Calculated properties

## Na9Ir8O24 in P-1, double counting: following, kelvin: 600
r²SCAN+DMFT at 600 K, paramagnetic results
paramagnet's gap by DMFT: 0.0 eV
mass enhancement by DMFT: 1.38

## Ni(OH)2 in P-3m1, scheme: MBD-FI, parts: layers
HSE06 without dispersion (on r²SCAN+U+rVV10's structures) results
exfoliation energy in HSE06 without a dispersion term: 9.1 meV/Å²